Simulation summary

ZnTe [F-43m] ((111)[11-2] shear loading, all other σ_ij = 0) was studied in r²SCAN, where its strain normal to the plane (at 21% shear strain) equals -0.2 %, its strain normal to the plane (at 24.5% shear strain) equals -0.3 %, its strain normal to the plane (at 28% shear strain) equals -0.6 %, its strain normal to the plane (at 31.5% shear strain) equals -0.9 %, its strain normal to the plane (at 35% shear strain) equals -1.2 % and its strain normal to the plane (at 38.5% shear strain) equals -1.5 %.

A surface Zn atom (bonded to O and 2 F, and to 2 F of the adsorbate; 2.7 Å below the adsorbate-free surface's top heavy atom) beside reacted WF6 (split into F5W (on O and Zn) and F (on Zn)) on wurtzite ZnO(10-10) fluorinated to 11.9 F/nm² (0.75 nm⁻² coverage) was studied in PBEsol ΔSCF on r2SCAN+rVV10 geometries (remark: its lab check passed, but had no case like this; the surface is metastable, as it has a lower form; its calibration, in a metal, may not carry over; other products may be lower), where its core-level Zn 2p3/2 binding energy (from the vacuum level of the adsorbate-free surface, calibrated to one measured line) equals 1028.69 eV.